DFT results

| compound | space group | method | density of states at the Fermi level [per eV per atom] |
|---|---|---|---|
| tetragonal BaCo$_2$Ge$_2$ | #139 | DFT (r2SCAN) | 0.29 |
| triclinic Tl$_3$Co$_2$Br$_8$ | #2 | r2SCAN+U+rVV10 | 0.39 |
| hexagonal HfMnGe | #189 | DFT (r2SCAN) | 0.39 |
| tetragonal Zr$_2$Pd$_3$ | #139 | DFT (r2SCAN) | 0.59 |
| monoclinic Sc$_6$GeAs$_3$P$_2$ | #12 | DFT (r2SCAN) | 0.21 |
| tetragonal La$_5$Zn$_4$In | #123 | DFT (r2SCAN) | 0.90 |
| monoclinic La$_3$Co$_2$Cu | #14 | DFT (r2SCAN) | 0.63 |
| orthorhombic NiRhCu$_{14}$ | #38 | DFT (r2SCAN) | 0.44 |